DFT results

[r2SCAN+rVV10] H-covered Si(001)-2×1, with its top three layers of Ge, reaction H* + H* → H2(g) (recombinative desorption) at the two atoms of one dimer (Ge-H and Ge-H), 2.36 nm² surface cell (remark: this method missed its lab check on barriers; a higher saddle may lie on the way; other bonds change too; the surface rearranged as it relaxed): reaction barrier = 2.24 eV, E_a,rev (from adsorbed products) = 0.90 eV
[HSE06-D3(BJ)//r2SCAN+rVV10] dimer-reconstructed Si(100)-(2×1) surface with each dimer atom capped by one H, etch step (*Si)2(*SiH)SiF + H2O(g) → (*Si)2SiF(OH) + *SiH2 (H2O breaking the Si-Si dimer bond), 1.18 nm² surface cell (remark: r2SCAN+rVV10 missed its lab check on barriers): E_a from the adsorbed state = 1.09 eV, E_TS relative to the separated reactants = 0.85 eV, reverse barrier = 1.84 eV, maximum energy climb along the reaction path, from any state to a later one = 1.09 eV
[RPBE//r2SCAN+rVV10] SiO2(101) surface (α-cristobalite) bearing 4.9 OH/nm² as single silanols, reaction O-Si(SiCl3)Cl2* + NH3 → O-Si(SiCl3)Cl(NH2)* + HCl (co-reactant's ligand exchange; following O-H* + Si2Cl6 → O-Si(SiCl3)Cl2* + HCl; the grafted Si is bonded to one O of the surface; SiCl3 = trichlorosilyl), 1.63 nm² surface cell (remark: r2SCAN+rVV10 missed its lab check on barriers; the saddle covers only part of the step): E_a from the adsorbed state = 0.60 eV, TS energy vs. separated reactants = 0.29 eV, reverse barrier from an intermediate = 0.46 eV, overall kinetic barrier for reaction and desorption (largest cumulative climb between any state and a later one) = 0.60 eV
[r2SCAN+rVV10] dimer-reconstructed Ge(100)-(2×1) surface with each dimer atom capped by one Cl, etch step (*Ge)GeCl3 + *Ge-Cl → *Ge-*Ge + GeCl4(g), where the two that stay were already bonded before the step (GeCl4 leaving, with a neighbour's Cl; once the site has reacted with 2 HCl), 1.28 nm² surface cell (remark: this method missed its lab check on barriers; includes the strain of a crowded layer): activation energy E_a = 1.33 eV, reverse activation barrier relative to the adsorbed products = 0.50 eV
[HSE06-D3(BJ)//r2SCAN+rVV10] amorphous Si3N4 with 4.3×10¹⁴ cm⁻² NH2 and 4.3×10¹⁴ cm⁻² NH, reaction Si(OH)(OtBu)3 → C12H27O4Si* + H* (by O-H scission, opening one of the surface's Si-N bonds; Si(OH)(OtBu)3 = tris(tert-butoxy)(hydroxy)silane), 1.16 nm² supercell (remark: r2SCAN+rVV10 missed its lab check on barriers; a lower path may exist; crowded by its periodic images; its edge-sharing tetrahedra may be unusually reactive; one patch of a glass that a learned potential made; the slab has a lower form): activation barrier relative to the adsorbed state = 0.98 eV, apparent activation energy relative to the separated reactants = -0.60 eV
[r2SCAN+rVV10] clean Si(001)-(2×1) with one top-layer Sn neighbour that is not bonded to the reaction site, at the nearest like site, reaction GeH4(g) → GeH3* + H* (dissociative adsorption) at the two atoms of one dimer (bare Si and bare Si), 2.36 nm² surface cell (remark: this method missed its lab check on barriers): E_a from the adsorbed state = 0.34 eV, TS energy vs. separated reactants = -0.07 eV, reverse barrier = 2.27 eV
[HSE06-D3(BJ)//r2SCAN+rVV10] bare m-HfO2(-111) surface, etch step *Hf + *OH + HCl(g) → *Hf-Cl + H2O(g) (HCl turning OH into H2O; once the site has reacted with 1 HCl), 1.31 nm² surface cell (remark: not checked against measurements; a barrierless path may exist): E_a from the adsorbed state = 0.12 eV, E_TS relative to the separated reactants = -0.41 eV, reverse activation barrier relative to the adsorbed products = 0.51 eV